Computed values

With DFT (PBEsol), we obtain for VFeMo6B8 (Cm) a density ρ of 8.147 g/cm^3, an average distance from each atom to its closest neighbor of 2.035 Å, a cell parameter a of 8.894 Å, a cell length b of 6.047 Å, a c-axis lattice parameter of 7.259 Å and a conventional unit-cell parameter β of 126.6 °.
Calculations on Mg2NS5Zn4 (Cm) (dopant pair: middle) with HSE06 hybrid DFT yield a theoretical widest band gap in the vicinity of the Fermi level of 3.137 eV and a theoretical E_LUMO − E_HOMO of 0.000 eV.
With optPBE-vdW, we obtain for CuF5Hg (C2/m) a maximum local spin moment of 0.813 μB.
With r2SCAN+rVV10, we obtain for a 2D sheet of BrCoTe (C2/m) (2-layer slab) a theoretical lowest direct band-gap energy E_dir of 1.054 eV.
With HSE06 hybrid DFT, we obtain for the Zr(Ca) defect in AgCaZn4 (F-43m) (1 out of 4) a density of states within about 0.4 eV of the Fermi energy of 0.350 states/eV per atom.
Calculations on AsB8N3P4 (Pmm2) with HSE06 hybrid DFT (remark: doubtful: it includes the strain energy of another functional's geometry) yield an E_form of -0.27 eV atom⁻¹.
With r2SCAN meta-GGA, we obtain for CuHfPdPt (100) (I-4m2) (thickness t = 5.9 Å) a workfunction of 4.38 eV.
With optPBE-vdW, we obtain for MgScY2 (110) (P4/mmm) (thickness t = 7.4 Å) a density of states within about 0.2 eV of the Fermi energy of 2.050 states/eV per atom.
Calculations on NiSeO3 (Pnma) with r2SCAN meta-GGA (remark: not the ground state) yield a theoretical bandgap energy of 2.29 eV.
Calculations on Ag2Pd3Y3 (10-11) (P63/mcm) (thickness t = 6.6 Å) with DFT (PBEsol) yield a γ_surf of 1.37 J m-2.
With DFT (PBEsol), we obtain for CaCuLaNi (110) (Amm2) (thickness t = 7.1 Å) a γ_surf of 0.88 J m-2.
Calculations on CoCu2 (I4/mmm) with r2SCAN meta-GGA yield a theoretical bandgap energy of 0.00 eV.
With DFT (PBEsol), we obtain for a (100) film of Ti2WB2 (about 9 Å thick (on the ordered crystal's own axes), with Sc for the outermost Ti) a workfunction of 3.42 eV.
Calculations on the Ag(Hg) defect in ordered Hg0.5Zn0.5O (I-42d) (1 out of 8) with r2SCAN meta-GGA yield a theoretical E_LUMO − E_HOMO of 0.000 eV.
Calculations on the (001) surface of YPo (Fm-3m) (9.4 Å film) with TM (remark: doubtful: it includes the strain energy of another functional's geometry) yield a γ_surf of 0.44 J m-2.
With r2SCAN meta-GGA, we obtain for Au substituting for Cu (site 5 of 5) in PtCu5 (Cm) (1 in 30) a cell parameter a of 9.601 Å, a cell length b of 2.703 Å, a c-axis lattice parameter of 5.993 Å, an average distance from the dopant site to its 12 nearest neighbors of 2.670 Å and a relative change in volume per atom of 1.438 %.
Calculations on BrCl5Cs2Os (100) (I4mm) (thickness t = 14.6 Å) with HSE06 hybrid DFT yield a maximum local spin moment of 1.423 μB.
With DFT (PBEsol), we obtain for the Nb(Ge) defect in GeS2 (I-42d) (1 out of 10) a total spin magnetic moment of the cell of 1 μB and a maximum local spin moment of 0.438 μB.
Calculations on AuBaGe2 (001) (Cmcm) (thickness t = 6.7 Å) with DFT (PBEsol) (remark: doubtful) yield a density of states within about 0.2 eV of the Fermi energy of 0.724 states/eV per atom.
Calculations on the Nb(Mo) defect in MoTe8V2W (P3m1) (1 out of 4) with rVV10 (remark: doubtful: the moment doesn't fit the electron count, so bands are partly filled on this k-mesh) yield a total spin magnetic moment of the cell of 7.564 μB and a maximum local spin moment of 1.037 μB.
With PET-OMat-S (machine-learned potential), we obtain for ordered AlP0.5Sb0.5 (110) (I-42d) (thickness t = 6.2 Å) a γ_surf of 0.70 J m-2.
Calculations on the neutral Va(Cs) defect (3-fold site) in AuCdCs2O (P-1) (relative to the pure elements, supercell of 30 atoms) with GAM (remark: doubtful: it includes the strain energy of another functional's geometry) yield a ΔE_f of 0.82 eV.
With r2SCAN meta-GGA, we obtain for Cd2K2SSe2 (C2/m) a Hill shear modulus of 9.06 GPa, an E_Hill of 23.90 GPa, a Poisson's ratio (Voigt–Reuss–Hill average) of 0.319, a speed of sound (longitudinal, polycrystalline) of 2.951 km s⁻¹, a polycrystalline shear wave velocity of 1.520 km s⁻¹ and a Θ_D (elastic) of 163.4 K.
With SCAN, we obtain for the neutral Nb(Mo) defect in ordered NbW0.5Mo0.5 (F-43m) (32-atom host supercell) a density of states within about 0.4 eV of the Fermi energy of 0.689 states/eV per atom.